Calculated properties

Calculations on tetragonal Ni$_{2}$Mg$_{2}$Ca [No. 139] with r2SCAN yield a product of resistivity and electron mean free path along the least favourable axis of 17.9 ×10⁻¹⁶ Ω m².

With r2SCAN, we obtain for tetragonal CuNi$_{3}$ [No. 123] a product of resistivity and electron mean free path along the least favourable axis of 13.3 ×10⁻¹⁶ Ω m².

Calculations on NiPt5Sb [P4/mmm] with r2SCAN yield a product of resistivity and electron mean free path along the least favourable axis of 15.0 ×10⁻¹⁶ Ω m².

Calculations on orthorhombic ZnAg$_{7}$Mg$_{2}$Sb$_{2}$ [No. 65] with r2SCAN yield a product of resistivity and electron mean free path along the least favourable axis of 19.4 ×10⁻¹⁶ Ω m².

With r2SCAN, we obtain for tetragonal ordered Mg$_{0.5}$Zn$_{0.5}$Hf$_{2}$ [No. 123] a product of resistivity and electron mean free path along the least favourable axis of 26.9 ×10⁻¹⁶ Ω m².

Calculations on orthorhombic Ir$_{2}$La$_{7}$Te$_{2}$ [No. 44] with r2SCAN yield a product of resistivity and electron mean free path along the least favourable axis of 112 ×10⁻¹⁶ Ω m² and a current spin polarisation P of 30 %.

With r2SCAN, we obtain for orthorhombic Cu$_{2}$La$_{2}$Si$_{3}$ [No. 63] a product of resistivity and electron mean free path along the least favourable axis of 138 ×10⁻¹⁶ Ω m².

Calculations on Sc5In2Bi [I4/mcm] with r2SCAN yield a product of resistivity and electron mean free path along the least favourable axis of 30.8 ×10⁻¹⁶ Ω m².

With r2SCAN, we obtain for VMoMnFeAl [R3m] a product of resistivity and electron mean free path along the least favourable axis of 181 ×10⁻¹⁶ Ω m².

Calculations on monoclinic Zn$_{2}$Ca$_{2}$Ge [No. 12] with r2SCAN yield a product of resistivity and electron mean free path along the least favourable axis of 40.9 ×10⁻¹⁶ Ω m².

Calculations on orthorhombic PdIrTa [No. 63] with r2SCAN yield a product of resistivity and electron mean free path along the least favourable axis of 40.0 ×10⁻¹⁶ Ω m².

Calculations on NdIr2Si2 [I4/mmm] with r2SCAN yield a product of resistivity and electron mean free path along the least favourable axis of 20.7 ×10⁻¹⁶ Ω m².

With r2SCAN, we obtain for Zr2CuAs4 [P-4m2] a product of resistivity and electron mean free path along the least favourable axis of 112 ×10⁻¹⁶ Ω m².

Calculations on monoclinic SnRu$_{2}$La$_{6}$ [No. 12] with r2SCAN yield a product of resistivity and electron mean free path along the least favourable axis of 29.7 ×10⁻¹⁶ Ω m².

With r2SCAN, we obtain for Y3Ni2PtIn3 [P-62m] a product of resistivity and electron mean free path along the least favourable axis of 20.9 ×10⁻¹⁶ Ω m².

Calculations on monoclinic Bi$_{2}$Zn$_{2}$Ba$_{3}$Sb$_{2}$ [No. 12] with r²SCAN+rVV10 yield a product of resistivity and electron mean free path along the least favourable axis of 655 ×10⁻¹⁶ Ω m².